According to MACE-MPA-0+D3(BJ) (machine-learned potential), ZrY₂O₅ (space group C2/c) has a Voigt–Reuss–Hill shear modulus of 55.65 GPa, a VRH-averaged elastic modulus E of 147.7 GPa, a νH of 0.327, a speed of sound (longitudinal, polycrystalline) of 6.582 km s⁻¹, a transverse sound velocity vt of the polycrystalline aggregate of 3.338 km s⁻¹ and a θD^el of 456.8 K.

At the PBE level, PbMn₆GeC₂ (space group P4/mmm) (remark: doubtful: the average over energy may be far from the value at the Fermi level itself, and can even change the other way) shows a N(E) within ~0.2 eV of EF of 0.818 states/eV per atom and a spin polarisation near the Fermi level of -43.65 %.

At the PBEsol level, Pb2SnHf3O9 (space group P-3m1) shows a lowest zone-centre optic mode frequency (negative when imaginary) of -144.2 1/cm.

According to MACE-MPA-0+D3(BJ) (machine-learned potential), a freestanding sheet of TiHf₃S₈ (remark: without LO-TO splitting) has a highest optical phonon frequency at Γ of 348 1/cm.

According to r2SCAN, L12 AuFe₃ has a magnetic moment of 2.2 μB/atom.

At the MACE-MPA-0 (machine-learned potential) level, WMo₂N₃ (space group Cmc2₁) shows an atomic volume of 10 Å³/atom.

At the PET-MAD-S 1.6+D3(BJ) (machine-learned potential) level, YSc₅N₆ (space group C2/m) shows a formation energy from the elements of -2.2 eV per atom.

According to HSE06, a sheet of SnPtS2Te2 (remark: doubtful) has a conduction band minimum below the vacuum level of 4.1 eV.